Simulation summary

| Crystal | Space group | Case | Method | Remark | Computed Eg [eV] |
|---|---|---|---|---|---|
| HfGeO4 | Cmmm | - | GW (G0W0@LDA) | - | 3.58 |
| ZrTiS4 | P-3m1 | +2.4% biaxial strain in the (0001) plane | hybrid DFT (HSE06) | doubtful: the step to a band edge, which was taken from another method's bands, may not hold here | 0.86 |